Calculations on F interstitial at the coincidence-site interface between NiSi₂(111) (Si-terminated) and TiN(111) (N-terminated) (area per solute 0.88 nm², supercell with 7:12 surface cells, rotation angle 10.9°, in-plane strains in TiN of -2.8% and -2.8%) with PBEsol (remark: not checked against measurements; an idealized interface, with no sites tried inside the TiN) yield a ΔE_seg for the preferred segregation site, vs an interstitial site in bulk NiSi₂ (<0 = bound) of -2.03 eV.